Computed values

Formula  Functional  Remark  Result  observed
WB2–AlGaN2 (10-10) interface  r²SCAN with HSE06 band edges  this method failed its lab check  n-type barrier height 1.49 eV; p-type barrier height 2.69 eV  -
WGe2–diamond (100) interface  r²SCAN with HSE06 band edges  this method failed its lab check  n-type barrier height 4.15 eV; p-type barrier height 1.14 eV  -
1L-SnO/Al (111) interface  r²SCAN+rVV10 with HSE06 band edges  this method failed a lab check: a barrier's change between two contacts, against spectra  n-type barrier height 1.589 eV; p-type barrier height 2.399 eV  -
LuSi on Si(110), with segregated Sb  r²SCAN with HSE06 band edges  this method failed its lab check  n-type barrier height 0.29 eV; p-type barrier height 0.83 eV  -
PbF2 (111) with a CuZn (110) overlayer  r²SCAN+rVV10 with HSE06 band edges  -  n-type barrier height 2.19 eV  -
PtGa2–N-terminated diamond (111) interface  r²SCAN with HSE06 band edges  this method failed its lab check  n-type barrier height 0.82 eV; p-type barrier height 4.48 eV  -
TiIr on diamond(001)  r²SCAN with HSE06 band edges  this method failed its lab check  n-type barrier height 4.00 eV; p-type barrier height 1.30 eV  -
Im-3m Mo(110) on Pm-3m SrTiO3(110)  r²SCAN+rVV10 with HSE06 band edges  this method failed a lab check: a barrier's change between two metals on one substrate  n-type barrier height 0.14 eV; p-type barrier height 3.19 eV  -
PdSn3–SiGe (110) interface  r²SCAN with HSE06 band edges  this method failed its lab check  n-type barrier height 0.79 eV; p-type barrier height 0.24 eV  -
MoSi2 on InP(110)  r²SCAN with HSE06 band edges  this method failed a lab check: a barrier's change between two contacts on one III–V crystal; this method failed a lab check: a barrier's change between two nitrides or other such compounds on Si or Ge  n-type barrier height 0.35 eV; p-type barrier height 0.99 eV  -
monolayer HfS2 on Ag(110)  r²SCAN+rVV10 with HSE06 band edges  this method failed a lab check: a barrier's change between two contacts, against spectra  n-type barrier height 0.244 eV; p-type barrier height 1.809 eV  -
Au2Pb–O-terminated diamond (100) interface  r²SCAN with HSE06 band edges  this method failed its lab check  n-type barrier height 1.57 eV; p-type barrier height 3.73 eV  -
Pm-3m LuMg(100) on C2/m Ca3V2O8(201)  r²SCAN+rVV10 with HSE06 band edges  this method failed a lab check: a barrier's change between two metals on one substrate  n-type barrier height 0.58 eV; p-type barrier height 4.43 eV  -
Cu on β-Ga2O3(001)  r²SCAN with HSE06 band edges  this method failed its lab check  n-type barrier height 1.39 eV; p-type barrier height 2.80 eV  Cu on Ga2O3 (β): Schottky barrier for electrons 1.13 eV (n-type, doping 5-8E18 per cm3, e-beam evaporated contact, ideality factor 1.53, I-V)
InTaO4 (010) with a Tl (0001) overlayer  r²SCAN+rVV10 with HSE06 band edges  -  n-type barrier height 1.94 eV  -
ErAu–Ge (110) interface  r²SCAN with HSE06 band edges  this method failed its lab check; 4f levels left out  n-type barrier height 0.51 eV; p-type barrier height 0.14 eV  -
interface between a-Hf0.8Al0.2O1.9 and Si  r²SCAN with hybrid band edges, after melting in r²SCAN  this method failed its lab check  electron barrier from Si into Hf0.8Al0.2O1.9 1.958 eV; hole barrier from Si into Hf0.8Al0.2O1.9 3.315 eV  -
ZrMo2 (100)/WO3 (001) interface  r²SCAN+rVV10 with HSE06 band edges  this method failed a lab check: a barrier's change between two metals on one substrate  n-type barrier height -0.91 eV; p-type barrier height 2.57 eV  -
amorphous Dy0.9Si0.1O1.55 on GaN  r²SCAN with hybrid band edges  a learned potential made the glass; this method failed a lab check: barrier for electrons; 4f levels left out  electron barrier from GaN into Dy0.9Si0.1O1.55 1.385 eV  -
Ti–BAs (001) interface  r²SCAN with HSE06 band edges  this method failed a lab check: a barrier's change between two contacts on one III–V crystal; this method failed a lab check: a barrier's change between two nitrides or other such compounds on Si or Ge  n-type barrier height 1.15 eV; p-type barrier height 0.61 eV  -
I4/mcm Mo5Si3(110) on Pnma Sn2S3(001)  r²SCAN+rVV10 with HSE06 band edges  this method failed a lab check: a barrier's change between two metals on one substrate  n-type barrier height 0.50 eV; p-type barrier height 0.72 eV  -
Pm-3m ThRh3(100) on Pnma MgB4(101)  r²SCAN+rVV10 with HSE06 band edges  this method failed a lab check: a barrier's change between two metals on one substrate  n-type barrier height 0.82 eV; p-type barrier height -0.14 eV  -
MgIr2 on α-Ga2O3(0001)  r²SCAN with HSE06 band edges  this method failed its lab check  n-type barrier height 0.38 eV; p-type barrier height 4.24 eV  -
Au2Ga on AlGaSb2(001)  r²SCAN with HSE06 band edges  this method failed its lab check  n-type barrier height 0.60 eV; p-type barrier height 0.25 eV  -